Calculated properties

Compound, Symmetry, Case, Method, Result
Ni2Co3Si10, C2/m, uniaxial strain ∥ [001]: +2%, PBEsol, theoretical VBM–CBM gap 0.00 eV
β-NaS, -, under biaxial strain of -0.5% in the (0001) plane, HSE06@PBE, theoretical VBM–CBM gap 2.34 eV
TiF2Br2, Cmmm, under biaxial strain of +0.8% in the (010) plane, PBE+D3(BJ), lattice parameter a 3.942 angstrom; lattice parameter b 16.04 angstrom; lattice parameter c 3.938 angstrom; density 3.277 g cm⁻³; ⟨dNN⟩ 2.142 angstrom; shortest center-to-vertex distance in the Ti coordination polyhedron 1.969 angstrom
BiSbTe3, -, sheet, r2SCAN, IP 5.26 eV